First-principles data

Crystal; Space group; Case; Functional; Remark; Result
FeAs2; Pnnm; (100) surface, 15.8 Å film; DFT (PBEsol); doubtful; workfunction 4.76 eV
Al2SeS; P63mc; ultrathin sheet, 1 ML; optB88-vdW; doubtful; electron affinity 4.24 eV
CoAg; P-6m2; (11-20)-oriented surface, 4.0 Å thick layer; DFT (PBEsol); -; "average nearest-neighbor distance ⟨d_NN⟩ 2.432 Å; film thickness (nucleus to nucleus) 2.879 Å; shortest interatomic distance d_min 2.080 Å"
Si2GeO6; C2; -; DFT (PBEsol); -; volume per atom 13.1 A^3/atom
Hf4NbC3N2; Imm2; (010)-oriented surface, 6.8 Å thick layer; DFT (r2SCAN); -; workfunction 2.88 eV
Ge4Si; Imm2; neutral Ge vacancy defect (VGe) (site 3 of 5), 30-atom host supercell; DFT (r2SCAN); -; "average nearest-neighbor outward relaxation at the defect site -0.463 Å; maximum atomic displacement in the host lattice 0.889 Å"
Hg4CdSeTe4; R3m; (11-20)-oriented surface, 4.6 Å thick layer; PBE+D3(BJ); -; electron affinity 3.27 eV
Ti2HfCN2; I4/mmm; (110)-oriented surface, 4.4 Å thick layer; DFT (r2SCAN); doubtful: it includes the strain energy of another functional's geometry; E_surf 1.61 J m-2